1. Ba3Au2Zn2 (space group Immm): r2SCAN meta-GGA ρ × λ (worst axis) 31.2 ×10⁻¹⁶ Ω m²